Computed values

monoclinic HfO2 (space group P21/c, No. 14), niobium substituting for hafnium neighboring a missing oxygen atom (Nb_Hf–V_O), charge +1, on the O site with 4 Hf at 2.14 to 2.25 Å, atom: O with 1 Nb at 1.93 Å and 2 Hf at 2.13 to 2.19 Å, 1.9 Å from the defect | PBEsol ΔSCF on r2SCAN geometries (remark: such values missed their lab check) | O 1s core-level shift relative to the same site in the perfect crystal: 0.58 eV | O 1s core-level shift with respect to the site-averaged pristine bulk value: 0.34 eV